Calculated properties

DFT-PBEsol run on orthorhombic Mg3ZnS2O2 (space group Cmmm) finished: CBM effective mass = 0.35 m0
PBE+D3(BJ) run on beta-GaSe (space group P63/mmc), sheet, 2 layers finished: CBM effective mass = 0.14 m0
SCAN run on V3NbO10 (space group Amm2) finished: CBM effective mass = 1.48 m0
DFT-PBE run on cubic ZnHgIn4S8 (space group F-43m) finished: CBM effective mass = 0.08 m0
revPBE+D3 run on Mg2CdHgI8 (space group Pm) finished: CBM effective mass = 0.41 m0
DFT-r2SCAN run on triclinic ScGaAl6N8 (space group P1) finished: CBM effective mass = 0.31 m0
DFT (LDA) run on rhombohedral Cu3VSe3S (space group R3m) finished: CBM effective mass = 1.43 m0
DFT-PBE run on triclinic HfZrSn2O8 (space group P-1) finished: CBM effective mass = 0.39 m0
r2SCAN+D4 run on rhombohedral In2SeS (space group R3m) finished: CBM effective mass = 0.15 m0
DFT-r2SCAN run on triclinic Li4SeSO8 (space group P-1) finished: CBM effective mass = 1.01 m0
DFT-PBE run on monoclinic W3MoS6Te2 (space group Pm) finished: CBM effective mass = 0.66 m0
PW91 run on rhombohedral KTO (space group R-3) finished: CBM effective mass = 2.80 m0 [observed: KTaO3 (phase not stated): electron mass = 0.8 m_e (n-type, slightly oxygen-deficient, from transport, transport measurements)]